Calculated properties

ScTiCu2As3 (space group R3m), (01-18) surface by r2SCAN => γ$_{surf}$ 0.69 J/m2